Within HSE06 ΔSCF on r²SCAN geometries, an O atom (neighbours Ga at 2.00 Å (which has 4 O), Ga at 2.01 Å (6 O), In at 2.18 Å (5 O), In at 2.22 Å (5 O); 2.34 Å from the defect) at interstitial H (charge -1; as H on metal; nearest metals Ga at 1.8 Å, In at 1.9 Å, Ga at 2.5 Å, Ga at 2.9 Å and Ga at 3.1 Å) in amorphous In-Ga oxide (In:Ga = 2:1) (remark: not checked against measurements; a learned potential made the glass; usually not the lowest form at this charge; without the cell's charged background, about 0.2 eV higher per unit of positive charge) is found to have an O 1s core-level binding energy shift relative to the O average in the defect-free film of -0.24 eV.